First-principles data

Compound & Symmetry & Case & Functional & Result \\
\hline
FeCo$_5$Ni$_{12}$ (010) & Cmmm & 10.5 Å thin film & PBEsol & surface energy σ 2.59 J/m2 \\
NbPdCu$_4$ & F$\bar{4}$3m & - & rVV10 & N(E) within ~0.4 eV of E$_F$ 0.542 states/eV per atom \\